Computed values

Task: estimate the PBEsol result for Sc4Co3 [R-3m] (remark: without LO-TO splitting).
Answer: top optical phonon 273 cm-1